DFT (r2SCAN) run on tetragonal RuIr8(110) surface in No. 139, film thickness 17.2 Å finished: average nearest-neighbor distance ⟨dNN⟩ = 2.663 Å, vertical distance between the film's topmost and bottommost nuclei = 15.16 Å, closest atom–atom distance = 2.619 Å
DFT (r2SCAN) run on triclinic Pd8GaTe2(010) surface in No. 2, film thickness 12.0 Å finished: average nearest-neighbor distance ⟨dNN⟩ = 2.573 Å, vertical distance between the film's topmost and bottommost nuclei = 10.32 Å, closest atom–atom distance = 2.399 Å
GW (G₀W₀@r²SCAN) run on triclinic MgS2O7 in No. 2 finished: theoretical largest gap near EF = 9.719 eV, theoretical energy gap between occupied and unoccupied states = 9.719 eV
rev-vdW-DF2 run on GeSb2Se4 in Cm (remark: doubtful: the gap is so narrow that the bands may be inverted) finished: CBM effective mass = 0.16 mₑ
hybrid DFT (HSE06) run on orthorhombic Bi2WO6 in No. 41, molybdenum-on-tungsten substitution (MoW), 1-in-4 replacement finished: lattice parameter a = 5.511 Å, cell parameter along the b axis = 16.62 Å, lattice parameter c = 5.563 Å, average distance from the dopant site to its 4 nearest neighbors = 1.795 Å, relative change in volume per atom = 0.288 %
DFT (r2SCAN) run on TaWMo4Al2 in R-3m finished: average volume per atom = 15.7 A^3/atom
DFT (PBEsol) run on orthorhombic Pb3CdS4 in No. 44 finished: CBM effective mass = 0.18 mₑ
PBEsol+DMFT run on Ni6InSb in P-6m2, neutral Ni vacancy (site 1 of 2), 24-atom cell finished: largest screened d-shell local moment in the paramagnetic phase = 0.117 Bohr magnetons, largest unscreened (instantaneous) d-shell local moment = 0.992 Bohr magnetons
hybrid DFT (HSE06) run on orthorhombic UBN in No. 63 finished: theoretical E_gap = 0.00 eV
AM05 run on InGa2As3 in P-4m2 finished: theoretical energy gap between occupied and unoccupied states = 0.000 eV
HISS run on monoclinic Pb5HgTe6(010) surface in No. 12, film thickness 6.8 Å finished: theoretical min. direct gap = 0.396 eV
rev-vdW-DF2 run on tetragonal Nb3Ni2 in No. 139 (remark: doubtful: it includes the strain energy of another functional's geometry) finished: ΔHf = -0.12 eV/atom